DFT results

DFT (r2SCAN) run on low-density amorphous structure of InGaZnO₄ at 5.53 grams per cubic centimetre, O atom (bonded to 3 Ga; 2.81 Å from the defect) at an O vacancy holding one H (charge +1; as H on metal; the missing O was bonded to 1 In, 1 Ga and 2 Zn; nearest metals Ga at 1.9 Å, Zn at 2.0 Å, In at 2.3 Å, Zn at 2.6 Å and Ga at 3.5 Å) (remark: not checked against measurements; a learned potential made the glass; without the cell's charged background, about 0.2 eV higher per unit of positive charge; with the core hole its sign may differ) finished: ΔE_B(O 1s, initial state) with respect to the pristine-film O average = 0.53 eV, initial-state contribution to the O 1s binding energy shift, referenced to the same atom with no defect present = 0.05 eV